Simulation summary

Task: estimate the HSE result for AuAsF7 (P2_1/c, #14).
Answer: sizes of the largest moments within atomic spheres (Au) 0.57 μB

Q: What does HSE give for silver cadmium chloride (Ag4CdCl8) (R-3, #148)?
A: The sizes of the largest moments within atomic spheres (Ag) is 0.28 μB and the sizes of the largest moments within atomic spheres (Cl) is 0.26 μB.

Q: What does HSE give for PbCoF4 (I41/a)?
A: The sizes of the largest moments within atomic spheres (Co) is 2.59 μB.

Q: What does HSE give for titanium tungsten oxide (Ti2WO6) (C2/m, #12)?
A: The sizes of the largest moments within atomic spheres (W) is 0.89 μB and the sizes of the largest moments within atomic spheres (Ti) is 0.11 μB.